DFT results

## Mn-decorated Σ3 (111)[1-10] STGB of BCC Mo, taking the place of molybdenum atoms, 1.45 solute atoms per square nanometre
DFT-r2SCAN results
remark: the functionals differ on the solute's moment
μ(Mn solute): 2.14 μB

## Mn substituting for Ni at the Σ3 (111)[1-10] symmetric tilt grain boundary in CsCl-type NiAl, with 7.04 solute atoms per square nanometre
DFT-PBEsol results
μ(Mn solute): 2.58 μB

## Mn-doped (11-21)[1-100] symmetric tilt grain boundary in hcp Ru, taking the place of ruthenium atoms, 2.39 solute atoms per square nanometre
DFT (LDA) results
μ(Mn solute): 1.94 μB

## fcc Cu Σ5 (210)[001] symmetric tilt grain boundary with Mn segregant, taking the place of copper atoms, 7.0 solute atoms per square nanometre
DFT (LDA) results
μ(Mn solute): 3.71 μB

## Mn solutes at the symmetric Σ11 (113)[1-10] tilt boundary in fcc Ir, taking the place of iridium atoms, 2.72 solute atoms per square nanometre
DFT-PBEsol results
μ(Mn solute): 2.66 μB

## Mn solutes at the symmetric Σ11 (113)[1-10] tilt boundary in fcc Rh, taking the place of rhodium atoms, 1.19 solute atoms per square nanometre
DFT-PBEsol results
μ(Mn solute): 2.98 μB